| Formula | Space group | System | Theory | Electron-phonon coupling strength |
|---|---|---|---|---|
| BaRh2Zn3 | P6/mmm | spin-orbit: if heavy | linear response in r2SCAN | 0.23 |